DFT results

Compound & Symmetry & Theory & G-modulus [GPa] & Modulus of elasticity [GPa] \\
\hline
triclinic Ba$_3$(BO$_3$)Br$_3$ & P$\bar{1}$ & r²SCAN+rVV10 & 13 & 35 \\
hexagonal Mn$_3$Rh$_3$Si$_2$B & P$\bar{6}$2m & DFT-r2SCAN & 95 & 241 \\
rhombohedral Sb$_2$Se$_2$S & R$\bar{3}$m & r²SCAN+rVV10 & 23 & 56 \\
rhombohedral Nb$_2$Cr$_3$C$_4$ & R$\bar{3}$m & DFT-r2SCAN & 110 & 277 \\
V2O5 & P321 & r²SCAN+rVV10 & 15 & 26 \\
orthorhombic CoAlB$_3$O$_7$(OH) & Fmm2 & DFT-r2SCAN & 170 & 417 \\
rhombohedral LiTi$_2$(PO$_4$)$_3$ & R$\bar{3}$c & DFT-r2SCAN & 62 & 154 \\
Ba3Fe2B4C4AsP & Aea2 & DFT-r2SCAN & 70 & 170 \\
Li2CdGe & P63/mmc & r²SCAN+D4 & 29 & 71 \\
BiVO4 & Pbcn & DFT-r2SCAN & 37 & 97 \\
tetragonal YTh$_4$CdAs$_4$ & I4/m & DFT-r2SCAN & 41 & 107 \\
triclinic RaFe$_2$O$_3$(OH)$_2$·9H$_2$O & P$\bar{1}$ & r²SCAN+U+rVV10 & 10 & 27 \\
monoclinic Li$_3$Nb$_3$Mo$_4$B$_{20}$ & P2/m & DFT-r2SCAN & 210 & 489 \\
TiNbC2 & R-3m & DFT-r2SCAN & 210 & 507 \\
rhombohedral Ni$_9$Ge & R$\bar{3}$m & DFT-r2SCAN & 97 & 254 \\
B17C5 & C2 & DFT-r2SCAN & 231 & 531 \\